Simulation summary

Na$_3$ScBr$_6$ (space group P-31c, trigonal), ion: Bi3+
functional: r2SCAN with spin-orbit coupling, ΔSCF scaled to measurement
A-band excitation energy of Bi(III): 3.18 eV

BaHf(BO$_3$)$_2$ (space group R-3, rhombohedral), ion: Bi3+, site: Hf
functional: r2SCAN with spin-orbit coupling, ΔSCF scaled to measurement
A-band excitation energy of Bi(III): 4.25 eV

HfSiO4 (space group I41/amd)
functional: r2SCAN with spin-orbit coupling, ΔSCF scaled to measurement
A-band excitation energy of Bi(III): 5.27 eV